* double perovskite Ba2MnMoO6 in Fm-3m: r²SCAN + spin-orbit coupling Mn orbital moment for magnetization along [1 1 −1] 0.005 Bohr magnetons, Mn orbital moment for magnetization along [1 −1 0] 0.005 Bohr magnetons
* Co5Ir in Cmmm: r²SCAN + spin-orbit coupling magnetocrystalline anisotropy constant 4.59 MJ/m³, magnetic anisotropy ΔE 0.40 meV per magnetic atom, magnetocrystalline anisotropy field μ₀H_A 6.6 T, magnetic hardness parameter κ 1.36, BH_max limit 616 kJ/m³
* CaRhIrO6 in P-31c: r2SCAN θCW 39 K
* HoNiSb in F-43m: revTPSS (remark: 4f levels left out) computed smallest direct band-gap energy Eg,dir 1.25 eV
* trigonal ordered In0.25Ga0.75N in P3m1: HSE06 + spin-orbit coupling 900 K intrinsic carrier concentration 4.5e+14 cm^-3
* CaCuScSe3 in P21/m: GW (G₀W₀@r²SCAN) computed E_gap 1.59 eV
* ScMgZn6 in Amm2: r2SCAN universal elastic anisotropy index 21
* MnNi12Ga3 in P4/mmm: r²SCAN + spin-orbit coupling magnetocrystalline anisotropy constant -0.060 MJ/m³, magnetic anisotropy ΔE -0.011 meV per magnetic atom